1. layered hexagonal (held flat) Zn0.67Mg0.33O with Ga on 12.5% of the cation sites and compensating vacancies on 6.25% of the cation sites, stress-free, one quasi-random Zn23Mg16Ga6O48 cell: r²SCAN+rVV10 average effective coordination number of O 4.3, average bond length of O 2.007 Å
2. polar orthorhombic Hf0.5Zr0.5O2 (space group 29) with cation-site Ba at 6.25% and compensating O vacancies on 3.12% of the O sublattice, (001) thin film under +2% biaxial strain, one quasirandom Hf15Zr15Ba2O62 supercell: r²SCAN+rVV10 average effective coordination number of O 3.2, average bond length of O 2.141 Å
3. Hf0.5Zr0.5O2 in the monoclinic P21/c structure, cation sublattice 12.5% occupied by W and 6.25% vacant to compensate the dopant charge, fully relaxed, single Zr14Hf12W4O64 SQS: r²SCAN+rVV10 average effective coordination number of O 3.0, average bond length of O 2.086 Å
4. O-deficient, Ga-doped monoclinic Hf0.5Zr0.5O2 (P21/c), 6.25% of cation sites holding Ga and 1.56% of O sites empty for charge neutrality, epitaxially strained to the (001) plane of the polar phase at +3% biaxial strain, in its own lowest-energy orientation, single Hf15Zr15Ga2O63 SQS: r²SCAN+rVV10 average effective coordination number of O 3.3, average bond length of O 2.124 Å
5. GaN in the sodium chloride structure with Zn occupying 2.08% of the cation positions and O occupying 2.08% of the anion positions, fully relaxed, single Ga47ZnN47O SQS: r²SCAN+rVV10 average effective coordination number of O 6.0, average bond length of O 2.166 Å
6. antipolar orthorhombic (Pbca) HfO2 with Lu on 3.12% of the cation sites and Nb on 3.12% of the cation sites, stress-free, one quasi-random Hf30LuNbO64 cell: r²SCAN+rVV10 average effective coordination number of O 3.4, average bond length of O 2.130 Å
7. (La, Mo) co-doped monoclinic HfO2 (P21/c) with 12.5% La and 6.25% Mo on the cation sites, fully relaxed, single Hf26La4Mo2O64 SQS: r²SCAN+rVV10 (remark: the monoclinic phase is strongly distorted) average effective coordination number of O 2.9, average bond length of O 2.096 Å
8. P21/c monoclinic HfO2 with 6.25% Al and 3.12% Si cation-site substitution and 1.56% compensating O-site vacancies, fully relaxed, single Hf29Al2SiO63 SQS: r²SCAN+rVV10 average effective coordination number of O 3.1, average bond length of O 2.072 Å
9. P21/c monoclinic ZrO2 with 12.5% Gd and 6.25% Ti cation-site substitution and 3.12% compensating O-site vacancies, fully relaxed, single Zr26Gd4Ti2O62 SQS: r²SCAN+rVV10 average effective coordination number of O 3.3, average bond length of O 2.133 Å
10. Al/Ta co-doped tetragonal HfO2 (P42/nmc) with 6.25% Al and 6.25% Ta on the cation sites, epitaxially strained to the (001) plane of the polar phase at 0% biaxial strain, in its own lowest-energy orientation, single Hf28Al2Ta2O64 SQS: r²SCAN+rVV10 (remark: the tetragonal cell is distorted, and is tetragonal only on average) average effective coordination number of O 3.0, average bond length of O 2.082 Å
11. tetragonal (P42/nmc) Hf0.5Zr0.5O2 with Sm on 12.5% of the cation sites and compensating vacancies on 3.12% of the O sites, stress-free, one quasi-random Hf14Zr14Sm4O62 cell: r²SCAN+rVV10 (remark: the tetragonal cell is distorted, and is tetragonal only on average; nearer to cubic than to tetragonal) average effective coordination number of O 3.5, average bond length of O 2.168 Å
12. polar orthorhombic Hf0.25Zr0.75O2 (space group 29) with cation-site Ca at 3.12% and compensating O vacancies on 1.56% of the O sublattice, fully relaxed, single Zr24Hf7CaO63 SQS: r²SCAN+rVV10 average effective coordination number of O 3.4, average bond length of O 2.141 Å
13. polar orthorhombic Hf0.5Zr0.5O2 (space group 29) with cation-site Y at 6.25% and compensating O vacancies on 1.56% of the O sublattice, epitaxially strained to the (111) plane of the polar phase at +2% biaxial strain, in its own lowest-energy orientation, single Hf15Zr15Y2O63 SQS: r²SCAN+rVV10 average effective coordination number of O 3.3, average bond length of O 2.150 Å
14. tetragonal (P42/nmc) Hf0.5Zr0.5O2 with Si on 6.25% of the cation sites and uncompensated vacancies on 3.12% of the O sites, stress-free, one quasi-random Hf15Zr15Si2O62 cell: r²SCAN+rVV10 (remark: the tetragonal cell is distorted, and is tetragonal only on average) average effective coordination number of O 3.0, average bond length of O 2.083 Å
15. antipolar Pbca-Hf0.5Zr0.5O2 with 6.25% of the host cations replaced by lutetium and 1.56% of the oxygen sites left vacant to compensate, fully relaxed, single Hf15Zr15Lu2O63 SQS: r²SCAN+rVV10 average effective coordination number of O 3.4, average bond length of O 2.141 Å
16. tetragonal (P42/nmc) Hf0.5Zr0.5O2 with Ba on 6.25% of the cation sites and compensating vacancies on 3.12% of the O sites, stress-free, one quasi-random Hf15Zr15Ba2O62 cell: r²SCAN+rVV10 (remark: the tetragonal cell is distorted, and is tetragonal only on average) average effective coordination number of O 3.3, average bond length of O 2.148 Å